DFT results

Task: estimate the PET-OMAD-S (machine-learned potential) result for TaSiC2 (P3m1).
Answer: bulk modulus K 209 GPa

Task: estimate the GGA-PBE result for Li2PbNP (P4/mmm).
Answer: frequency of the lowest Γ-point optical mode (negative values denote imaginary frequencies) -58.02 cm-1

Task: estimate the GGA-PBE result for MgCrO3 (Pm-3m).
Answer: average volume per atom 10.3 Å³ per atom

Q: What does r²SCAN give for GeSiN2O (P2_1) (+0.75% isotropic strain within the (100) plane)?
A: The strain energy per atom is 1.060 meV per atom and the mean in-plane normal stress in the tension-positive convention is 1.796 GPa.

Task: estimate the MACE-MPA-0+D3(BJ) (machine-learned potential) result for GeSiO4 (P2_1).
Answer: formation enthalpy -2.40 eV/atom

Task: estimate the PET-MAD-S 1.6+D3(BJ) (machine-learned potential) result for KLiSb2F12 (R-3m).
Answer: frequency of the lowest Γ-point optical mode (negative values denote imaginary frequencies) -63.68 cm-1

Task: estimate the PET-OMAD-S (machine-learned potential) result for InSe (I4/mcm) (with the lattice vectors of InTe).
Answer: frequency of the lowest Γ-point optical mode (negative values denote imaginary frequencies) -38.27 cm-1

Q: What does CHGNet 0.3.0 (machine-learned potential) give for LiNiO2 (P4/mmm)?
A: The bulk modulus K is 115 GPa.

Task: estimate the PET-MAD-S 1.6 (machine-learned potential) result for Cs2Pb2Cl3Br3 (P-4m2) (pressurized to 4 GPa).
Answer: average volume per atom 34.3 Å³ per atom

Task: estimate the r²SCAN result for cubic K2SiF6 (+2% isotropic strain within the (001) plane).
Answer: total (electronic + ionic) dielectric constant 5.3

Q: What does HSEsol give for Lu2MoN2O2 (P-6m2) (pressurized to 2.5 GPa)?
A: The magnetization M is 0.22 μ_B/atom.

Q: What does r²SCAN give for BaAl2HfO6 (P4/mmm) (pressurized to 2.5 GPa)?
A: The relative volume variation is -1.169 %.